First-principles data

Q: What does DFT (r2SCAN) give for tetragonal Pt4Co in I4/m, tetragonal?
A: The magnetisation is 0.59 T and the spin polarisation at Fermi level is -51 %.

Task: estimate the r²SCAN+rVV10 result for cubic Pa6NCl15 in Im-3m, cubic.
Answer: magnetisation 0.081 T